DFT results

- AsIn₂N (space group No. 123): TPSS (remark: doubtful: it includes the strain energy of another functional's geometry) E_mix (ref. InN and InAs, both Fm-3m) 430.5 meV atom⁻¹